Calculated properties

When Au12Cu7Pd12Ir in #221 is calculated with DFT (r2SCAN), the heat of formation is -0.07 eV per atom.
When Be2B2O5 in #46 is calculated with DFT (r2SCAN), the heat of formation is -2.75 eV per atom.
When Os3Se8 in R-3 is calculated with DFT (r2SCAN), the heat of formation is -0.17 eV per atom.
We ran r2SCAN+rVV10 on Ca3GeSe2S2 in #8 and found that its heat of formation is -1.85 eV per atom.
We ran DFT (r2SCAN) on AuAg3SiO4 in #2 and found that its heat of formation is -1.07 eV per atom.
When BeCe6O12 in #148 is calculated with DFT (PBEsol), the heat of formation is -3.22 eV per atom.
We ran DFT (r2SCAN) on Re2Ag6O8TeSe in #4 and found that its heat of formation is -0.94 eV per atom.
We ran hybrid DFT (HSE06) on Cs3Sc2Br9 in P63/mmc and found that its heat of formation is -2.01 eV per atom.
We ran DFT (r2SCAN) on Os4Y5Ca7O24 in #1 and found that its heat of formation is -2.77 eV per atom.
We ran DFT (r2SCAN) on Tl3Au5CuAs4P2 in #11 and found that its heat of formation is -0.07 eV per atom.
We ran hybrid DFT (HSE06) on SnCaK2O4 in #13 and found that its heat of formation is -1.97 eV per atom.
We ran DFT (r2SCAN) on ZnBe4Pd in #51 and found that its heat of formation is -0.29 eV per atom.